- Y3Pd4Ga4 [#12], Pb dopant on a Ga site, 1 of 12 replaced: DFT (PBEsol) energy of substitution 1.05 eV
- Ti2NiAl [#139], neutral Al vacancy defect, simulation box of 32 atoms: r2SCAN meta-GGA density of electronic states g(E) within roughly 0.4 eV on either side of the Fermi level 1.014 states/eV per atom
- Sr3CaSn4O12 [#6], neutral O vacancy defect (site 2 of 8), simulation box of 40 atoms: DFT (PBEsol) calculated energy gap between occupied and unoccupied states 1.036 eV
- TaNbW4 [P-3m1], Ti substituting for Ta, 1 in 6: r2SCAN meta-GGA density of electronic states g(E) within roughly 0.4 eV on either side of the Fermi level 0.525 states/eV per atom
- LiSrP [P-6m2], Lu substituting for Sr, 1 in 8: optPBE-vdW (remark: doubtful: the moment doesn't fit the electron count, so bands are partly filled on this k-mesh) total magnetization of the cell 0.851 Bohr magnetons, maximum spin magnetic moment on a single atom 0.040 Bohr magnetons
- RbMnVCl6(11-20) surface [#149], d_slab = 6.3 Å: DFT (PBEsol) ionisation energy 5.47 eV
- Mg3Y3PdCu2(10-10) surface [#189], d_slab = 12.8 Å: DFT (PBEsol) E_vac − E_F 3.20 eV
- RuNi8(110) surface [#139], d_slab = 10.5 Å: HSE06 hybrid DFT calculated band-gap energy 0.00 eV
- Pb3S2Te(010) surface [#15], d_slab = 13.0 Å: r2SCAN meta-GGA average nearest-neighbour interatomic distance 2.813 angstrom, height difference between the highest and lowest nuclei in the film 11.73 angstrom, smallest interatomic separation 2.715 angstrom
- LiBa4Ta3O12 [Im-3m], neutral Li-on-Ta antisite, 40-atom cell: r2SCAN meta-GGA total magnetization of the cell 4 Bohr magnetons, maximum spin magnetic moment on a single atom 0.841 Bohr magnetons
- Ga4Al2PAs5 [#6], neutral As vacancy defect (site 5 of 5), simulation box of 24 atoms: HSE06 hybrid DFT (remark: doubtful: the moment doesn't fit the electron count, so bands are partly filled on this k-mesh) calculated largest spacing between adjacent energy levels near the Fermi level 0.427 eV, calculated energy gap between occupied and unoccupied states 0.000 eV, total magnetization of the cell 0.750 Bohr magnetons, maximum spin magnetic moment on a single atom 0.072 Bohr magnetons
- TiMo6CrN8 [#2], neutral Mo vacancy defect (site 1 of 3), 32-atom simulation cell, with respect to the elemental phases: DFT (PBEsol) (remark: doubtful: it relaxed to a cell whose proportions differ from the given one's by over 8%) formation enthalpy 2.14 eV
- Sc3Cu3SiGe2 [P-62m], (10-10) surface, 5.6 Å film: DFT-LDA (remark: doubtful: it includes the strain energy of another functional's geometry) γ_surf 2.02 J/m2
- InAl3N2As2(11-20) surface [#156], d_slab = 3.6 Å: DFT (PBEsol) average nearest-neighbour interatomic distance 2.056 angstrom, height difference between the highest and lowest nuclei in the film 2.821 angstrom, smallest interatomic separation 1.799 angstrom
- Nb2Ni9Cu [#123], vanadium dopant on a Nb site, 1 of 8 replaced: r²SCAN+rVV10+SOC (remark: doubtful: it includes the strain energy of another functional's geometry) energy of substitution 0.25 eV
- Pd2GeO6, As dopant on an O site (next to 2 Ge and 1 Pd) in a sheet, 1 of 30 replaced: SCAN+rVV10 (remark: doubtful) ionisation energy 7.16 eV
- orthorhombic antimony trisulfide, Se dopant on a S site (2-fold site), 1 of 24 replaced: DFT-LDA (remark: doubtful: it includes the strain energy of another functional's geometry) energy of substitution 0.44 eV
- BeZn3Te2S2 [Cmm2]: PET-MAD-S 1.6 (machine-learned potential) mean atomic volume 22.4 Å³/atom
- Al5P2AsSb2(11-20) surface [#160], d_slab = 6.1 Å: DFT (PBEsol) calculated band-gap energy 0.00 eV
- TaW2B4 [#71], neutral B vacancy defect (9-fold site), 35-atom simulation cell, with respect to the elemental phases: DFT (PBEsol) formation enthalpy 0.49 eV
- La2LuNbO7 [Ama2]: HSE06 hybrid DFT (remark: doubtful: the cell and its end members may not have kept one structure) mixing enthalpy with respect to Cmcm La3NbO7 and Cmcm Lu3NbO7 -17.59 meV per atom
- hexagonal zirconium monoxide [#189]: HISS density of electronic states g(E) within roughly 0.4 eV on either side of the Fermi level 0.022 states/eV per atom
- Ga8Sn [I4/mmm], (110) surface, 18.4 Å film: r2SCAN meta-GGA calculated band-gap energy 0.00 eV
- Zn2SSe [#26], Cu dopant on a Zn site (site 3 of 4), 1 of 16 replaced: r2SCAN meta-GGA length of lattice vector a 3.868 angstrom, unit-cell parameter b 6.774 angstrom, unit-cell parameter c 12.80 angstrom, average nearest-neighbor distance at the 4-coordinate dopant site 2.363 angstrom, relative variation of the volume per atom -0.758 %